Within r²SCAN, orthorhombic LiNa2NbO4 in C2221 is found to have a ΔH_f of -2.45 eV atom⁻¹.